gaseous AlF3(OMe2)⁺, doublet, in loosely held pieces, cation of: (dimethyl ether)trifluoroaluminium | ωB97X-D3(BJ) | shortest aluminum–fluorine distance: 1.619 Å | internuclear separation R(Al–O): 4.092 Å
gaseous RhCp(py), name: (cyclopentadienyl)(pyridine)rhodium | PBE0-D3(BJ)//ωB97X-D3(BJ) (remark: not checked against measurements; lacks the spin-orbit correction) | VDE of the anion after isomerisation: 1.75 eV
diamond cubic elemental silicon (space group #227), indium-zinc pair (InSi–ZnSi), charge 0, spin 1/2, about Cs symmetry, nucleus: In with 3 Si at 2.52 to 2.54 Å and 1 Zn at 2.89 Å, part of the defect, 3.94 Å from the atom with the most spin | r2SCAN on HSE06 geometries (remark: the cell is far too small for this state) | Voronoi spin population of the atom: 0.019 electrons
O2 adsorbed on fluorinated bixbyite In2O3(111) with 3.4 bridging F per nm², adsorbed without dissociation, 0.56/nm² | RPBE-D3//r2SCAN+rVV10 (remark: not checked against measurements) | adsorption energy E_ads (negative = exothermic): -0.14 eV
neutral Rb atom interacting with a neutral Cd atom in vacuum, most stable electronic state found, E = 0 for the dissociated atoms | scalar-relativistic r2SCAN (remark: not checked against measurements) | interaction energy ΔE_int at 2.2 Å: 3.581 eV | interaction energy ΔE_int at 2.4 Å: 2.150 eV | interaction energy ΔE_int at 2.6 Å: 1.244 eV | interaction energy ΔE_int at 2.8 Å: 0.664 eV | interaction energy ΔE_int at 3 Å: 0.307 eV | interaction energy ΔE_int at 3.25 Å: 0.054 eV
bare MgO(100) surface, surface Mg atom (bonded to 5 O; 2.2 Å below the adsorbate-free surface's top heavy atom) beside intact adsorbed ZrCp(NMe2)3, 0.71 nm⁻² coverage | HSE06 ΔSCF on r2SCAN+rVV10 geometries (remark: its lab check passed, but had no case like this; a bond of the surface opens) | Mg 2p3/2 binding energy shift relative to the substrate peak: 0.30 eV
zinc-blende GaAs (space group F-43m), interstitial Mg, charge +2, no free-carrier scattering, 1e20 defects/cm³ | HSE06 (partly with r2SCAN force constants) + T-matrix and Boltzmann transport (remark: the same calculation in r2SCAN missed its lab check on dopants that give free carriers; the defect's scattering is probably a little low) | κ_L at 200 K: 47.0 W/mK | κ_L at 400 K: 24.7 W/mK | κ_L at 600 K: 16.8 W/mK
amorphous In-Ga-Zn-O (In:Ga:Zn = 1:3:6), O atom (bonded to 1 Ga and 2 Zn; to 1 Ga and 3 Zn without the defect; 2.36 Å from the defect) at an O vacancy holding one H (charge -1; as H on metal; the missing O was bonded to 1 Ga and 3 Zn; nearest metals Ga at 1.7 Å, Zn at 2.0 Å, Zn at 2.7 Å, Zn at 3.1 Å and Zn at 3.2 Å) | r2SCAN meta-GGA (remark: not checked against measurements; a learned potential made the glass; it may ionize in a larger cell; metals trap two of the electrons, and in HSE06 such forms are almost never as stable as charge +1; without the cell's charged background, about 0.2 eV higher per unit of positive charge; with the core hole its sign may differ) | initial-state ΔBE(O 1s) vs. the O mean in the defect-free film: -0.49 eV | O 1s binding energy shift in the initial-state approximation, relative to the same atom without the defect: -0.33 eV
CH2CHO adsorbed on Ir(111) | RPBE//rev-vdW-DF2 (remark: the same calculation in rev-vdW-DF2 missed its lab check) | energy of formation from CH4(g), H2O(g) and H2(g): 3.04 eV
bare TiN(100) surface, C atom (bonded to 3 H and Pt; one of 3 alike) of intact adsorbed Pt(MeCp)Me3, 0.86 nm⁻² coverage | PBEsol ΔSCF on r2SCAN+rVV10 geometries (remark: not checked against measurements; partly dissociated, with a bond stretched by over 18%) | C 1s CLS vs. C bonded to 3 H and Pt in gaseous (CH3C5H4)Pt(CH3)3, aligned to the vacuum level by adding the adsorbate-free slab's work function: -2.51 eV
bare Cu(111) surface, reaction [C5H7O2]* + Hf(NMe2)4 → NMe2* + [C5H7O2]Hf(NMe2)3* (Hf(NMe2)4 = tetrakis(dimethylamido)hafnium) at a full inhibitor layer of acetylacetone (enol) (bound by Hacac → C5H7O2* + ½ H2; 2.7 per nm²), less one molecule per cell,, supercell area 1.48 nm², p_gas = 10 Pa | transition-state theory on r2SCAN+rVV10 (remark: not checked against measurements; a product has no bond to the surface, and might desorb; from a constrained structure, not a true saddle; with estimated vibrations) | log10(k_−1/s⁻¹) for the reverse step at 250 °C: 6.9
alpha-quartz silicon(IV) oxide, nitrogen-tin pair (NO–SnSi), charge 0, spin 1/2, about C1 symmetry, nucleus: O with 2 Si at 1.60 Å, 2.64 Å from the atom with the most spin | HSE06 hybrid DFT | a_iso(¹⁷O): -3.69 MHz | ¹⁷O anisotropic HFCC A_aniso (A∥ = A_iso + 2A_aniso): -1.47 MHz | nuclear quadrupole coupling constant of ¹⁷O: -5.15 MHz | η_EFG: 0.33 | Voronoi spin population of the atom: 0.007 electrons | p-orbital spin population in the atom's PAW sphere: 0.005 electrons
organosilicate glass (SiCOH) with one methyl group to three Si (modelled as Si30C10O55H30), reaction Si-O + H2 → Si-H + H-O of one molecule with one Si-O bond, at one 1.63 Å bond picked for a low transition state, with the attacked Si bonded to 4 O, and the leaving O to 2 Si at an angle of 126° to the bond | transition-state theory on r2SCAN+rVV10 (remark: not checked against measurements; the glass is a bond-switching model; may be several orders of magnitude too high; no tunnelling or back reaction) | log₁₀ of the elementary-step rate constant in s⁻¹ once the molecule has reached the bond, at 25 °C: -28.7 | log₁₀ of the pseudo-first-order rate constant per bond in s⁻¹, in equilibrium with gas at 1 bar and 25 °C: -30.6
Cu atom inserted into amorphous Ru46W28N26, starting positions at the largest voids, after relaxation, mean over sites | PBEsol on r2SCAN geometries (remark: not checked against measurements; a learned potential made the glass; the glass settled further at some sites) | dissolution energy relative to bulk Cu: 0.27 eV
caesium graphite (CsC8) (space group #191) | r2SCAN meta-GGA | lattice constant a: 4.950 Å | c: 6.044 Å
H interstitial in amorphous Ga-Zn-O (Ga:Zn = 2:1), 168-atom model no. 2 | HSE06 (relaxed in HSE06) (remark: a learned potential made the glass; not checked against measurements; the RPA puts such levels lower in energy) | thermodynamic transition level (+1/-1) below E_C (most favorable site per charge state, only hydride configurations at q = -1): -0.35 eV | E_C − ε(+1/-1) with each charge state at its lowest-energy site: 0.07 eV
alpha-Al2O3 (space group R-3c), Mg on Al's site, charge +1, spin 1, about C1 symmetry, nucleus: O with 3 Al at 1.86 to 2.04 Å, 6.18 Å from the atom with the most spin | r2SCAN on HSE06 geometries (remark: in a test radical the isotropic part was over 25% off the all-electron value) | a_iso(¹⁷O): -36.0 MHz | ¹⁷O anisotropic HFCC A_aniso (A∥ = A_iso + 2A_aniso): -44.0 MHz
bond-breaking step RuOF* → RuF* + O* on oxygen-precovered ruthenium (0001), 3.9 O nm⁻², periodic surface cell of 1.02 square nanometres | r2SCAN+rVV10//rev-vdW-DF2 (remark: this method puts whole depositions too far uphill) | ΔE_rxn (species adsorbed separately): -0.26 eV
the gas-phase reaction TaCl4(SMe) → TaCl4 + SMe | a collision-limit estimate on PBE0-D3(BJ) (remark: not checked against measurements) | log10 of the upper-bound first-order rate constant (s⁻¹) in the high-pressure limit at 200 °C: -10.1 | log10 of the upper-bound first-order rate constant (s⁻¹) in the high-pressure limit at 300 °C: -5.1 | log10 of the upper-bound first-order rate constant (s⁻¹) in the high-pressure limit at 400 °C: -1.6
β-Si3N4 (0001) surface without adsorbates, surface Si atom (bonded to 3 N, and to Cl of the adsorbate; 0.3 Å below the adsorbate-free surface's top heavy atom) beside intact adsorbed AlMe2Cl, 0.67 nm⁻² coverage | r2SCAN ΔSCF on r2SCAN+rVV10 geometries (remark: its lab check passed, but had no case like this; the surface is metastable, as it has a lower form; at best metastable, as a reacted form is lower) | binding energy E_b of the silicon 2p3/2 level with respect to the vacuum level of the surface without adsorbates (calibrated to one measured line): 108.20 eV | Si 2p3/2 binding energy shift relative to the substrate peak: 1.39 eV | Si 2p3/2 core-level shift excluding final-state screening, relative to the same line of the substrate: 1.42 eV | Si 2p3/2 XPS shift due to final-state effects, measured from the substrate's own peak: -0.03 eV
CaF2 (space group Fm-3m), La on Ca's site | r2SCAN meta-GGA (remark: the spin is unsure; this charge state isn't settled) | local magnetic moment on the La atom in charge state 0, within its PAW sphere: 0.29 μB
a-HfO2 with an OH site density of 6.7 sites/nm², reaction O-H* + HfI4 → O-HfI3* + HI at a full inhibitor layer of (dimethylamino)trimethylsilane (bound by SiMe3(NMe2) + H* → SiC3H9* + C2H7N; 2.5 per nm²), less one molecule per cell,, supercell area 1.19 nm², p_gas = 10 Pa | transition-state theory on ωB97M-V//r2SCAN+rVV10 (remark: not checked against measurements; a higher saddle may lie on the way; a lower path may exist; from a constrained structure, not a true saddle; one patch of a glass that a learned potential made; the rate leaves out the wait in a deeper state, so may be far too fast; the top may be a constrained point on the way into the layer; with estimated vibrations) | log10 of the net rate per site in s⁻¹ at 150 °C, ignoring competing reactions: -1.0 | log10 of the net rate per site in s⁻¹ at 250 °C, ignoring competing reactions: 1.8 | log10 of the net rate per site in s⁻¹ at 350 °C, ignoring competing reactions: 2.8
the reaction 4 Al(CH3)3(g) + RhCl3(g) → RhAl(s) + 3 Al(CH3)2Cl(g) + 6 CH3(g) | CCSD(T) with measured sublimation enthalpies and rev-vdW-DF2's formation energy of the solid | heat of reaction at 298 K (ΔH): 0.83 eV
gaseous GaMe2(vinyl), name: dimethyl(vinyl)gallium | ωB97M-V//ωB97X-D3(BJ) | C 2p AO contribution to the ionized MO (vertical ionization): 67 % | H 1s AO contribution to the ionized MO (vertical ionization): 14 % | Ga 4p AO contribution to the ionized MO (vertical ionization): 11 % | C 2s AO contribution to the ionized MO (vertical ionization): 5 % | rms radius of the orbital vacated by ionization without geometry relaxation: 2.0 Å